intermetallic La2AgAl7 (P-4m2, No. 115), neutral La_Al (site 2 of 5), 40-atom cell / r²SCAN / mean outward NN displacement Δr around the defect: 0.201 Å / maximum change in position of a host atom: 0.205 Å
barium platinum gold arsenide BaPtAuAs2 (P4/nmm, No. 129), neutral Pt_As (5-fold site), 30-atom cell / r²SCAN / mean outward NN displacement Δr around the defect: 0.134 Å / maximum change in position of a host atom: 0.152 Å
strontium nickel silicide SrNi3Si2 (P6_3/mmc, No. 194), neutral V_Sr, 36-atom cell / r²SCAN / mean outward NN displacement Δr around the defect: -0.005 Å / maximum change in position of a host atom: 0.083 Å
ordered Hf0.6Zr0.4S1.8Se0.2 (P3m1, No. 156), neutral V_Zr (site 1 of 2), 45-atom cell / r2SCAN+D3(BJ) / mean outward NN displacement Δr around the defect: -0.239 Å / maximum change in position of a host atom: 1.023 Å
BiSbTe (Pnma, No. 62), neutral Bi_Te, 24-atom cell / r²SCAN / mean outward NN displacement Δr around the defect: -0.056 Å / maximum change in position of a host atom: 0.146 Å
ordered VMn2Ge0.5Si0.5 (P4/mmm, No. 123), neutral vanadium-on-germanium antisite defect, 32-atom cell / PBEsol / mean outward NN displacement Δr around the defect: -0.050 Å / maximum change in position of a host atom: 0.050 Å
Ba2TiRuO6 (I4/mmm), neutral Ba vacancy, 30-atom cell / r²SCAN / mean outward NN displacement Δr around the defect: 0.022 Å / maximum change in position of a host atom: 0.156 Å
lithium iron titanium oxide LiFeTi2O6 (R3, No. 146), neutral Li_Ti (6-fold site), 40-atom cell / r²SCAN (remark: not the ground state) / mean outward NN displacement Δr around the defect: 0.150 Å / maximum change in position of a host atom: 0.208 Å
ordered Cd0.25Zn0.75Se (Cm, No. 8), neutral Zn_Cd, 32-atom cell / r²SCAN / mean outward NN displacement Δr around the defect: -0.139 Å / maximum change in position of a host atom: 0.165 Å
Hf8C5N3 (R-3m, No. 166), neutral V_C (site 1 of 3), 32-atom cell / r²SCAN / mean outward NN displacement Δr around the defect: 0.050 Å / maximum change in position of a host atom: 0.052 Å
GaIn2AsSb2 (P-4m2, No. 115), neutral In_Ga, 24-atom cell / r²SCAN / mean outward NN displacement Δr around the defect: 0.122 Å / maximum change in position of a host atom: 0.133 Å
ordered Sn0.4Si0.1Ge0.5 (Cm, No. 8), neutral Si_Sn (site 2 of 4), 30-atom cell / r²SCAN / mean outward NN displacement Δr around the defect: -0.181 Å / maximum change in position of a host atom: 0.184 Å
ScSeS (C2/m, No. 12), neutral V_Sc, 36-atom cell / r²SCAN / mean outward NN displacement Δr around the defect: 0.011 Å / maximum change in position of a host atom: 0.262 Å
tantalum titanium oxide Ta2TiO6 (P4_2/mnm, No. 136), neutral V_Ta, 36-atom cell / r²SCAN / mean outward NN displacement Δr around the defect: 0.213 Å / maximum change in position of a host atom: 0.285 Å
KH4MnO2Cl3 (P-1, No. 2), neutral V_K, 44-atom cell / r²SCAN / mean outward NN displacement Δr around the defect: 0.070 Å / maximum change in position of a host atom: 0.283 Å
intermetallic Ba2Mg4Sn3Bi (P-4m2, No. 115), neutral V_Mg (site 2 of 3), 30-atom cell / r²SCAN / mean outward NN displacement Δr around the defect: -0.001 Å / maximum change in position of a host atom: 0.151 Å